* B2 MgRh(110) surface, t_film = 8.8 Å: PBE computed energy gap 0.00 eV
* CaSeO4 (I41/a): PBE computed energy gap 3.25 eV
* TiCrC2 (titanium chromium carbide) (R-3m, rhombohedral), (11-20) facet, t_film = 5.9 Å: optB86b-vdW (remark: doubtful) computed energy gap 0.00 eV
* PtCuO2 (platinum copper oxide) (Pmna, orthorhombic), (110) facet, t_film = 9.9 Å: PBEsol computed energy gap 0.00 eV
* CuGaSSe(010) surface (Cc, monoclinic), t_film = 11.5 Å: PBEsol computed energy gap 1.13 eV [experiment: bulk CuGaSSe (I-42d): optical gap 1.92 eV (absorption)]
* Co2PtSi6 (P-3m1), (10-10) surface, 13.2 Å film: PW91 computed energy gap 0.00 eV
* InGaAl2O6 (indium gallium aluminum oxide) (Cm, monoclinic): r2SCAN computed energy gap 3.18 eV
* Bi2Sb2STe5(010) surface (Cm, monoclinic), t_film = 6.4 Å: PBEsol computed energy gap 0.00 eV
* orthorhombic GeS (Pnma, orthorhombic): rev-vdW-DF2 computed energy gap 1.07 eV [experiment: band gap 1.77 eV (298 K)]
* BaSrTi2O6 (barium strontium titanium oxide) (Fm-3m, cubic): GW (G₀W₀@PBE) computed energy gap 3.15 eV [experiment: Ba0.5Sr0.5TiO3 (alloy, Pm-3m): optical gap 3.2 eV (film, spin-coated at 8000 rpm on Si, annealed at 850 C, Tauc plot from reflectance)]
* Al5GaN6 (aluminum gallium nitride) (P31m, trigonal), (10-10) facet, t_film = 4.7 Å: HSE06@PBE computed energy gap 3.16 eV
* RhPtAl2 intermetallic (P4/mmm, tetragonal): PBE computed energy gap 0.00 eV
* Ba2SrPbF4Cl2I2 (Pm, monoclinic): HSE03 computed energy gap 4.71 eV
* TaNb2N3 (R32), (10-10) surface, 7.3 Å film: PBEsol computed energy gap 0.00 eV
* BiSbSTe2, atomically thin sheet: PW91 computed energy gap 0.97 eV
* HfTiO4 (I41/amd), (110) surface, 4.8 Å film: PBE computed energy gap 3.09 eV [experiment: HfTiO4 (orthorhombic, Pbcn): optical gap 3.42 eV (film, annealed, indirect allowed transition, XPS Hf:Ti 0.38:0.62, optical absorption)]